DFT results

compound, symmetry, system, functional, calculated smallest direct gap [eV]
Al6 As1 P5, No. 21, at 2 GPa, WC, 1.367
In3GaS4, R3m, -, RS-DDH, 1.850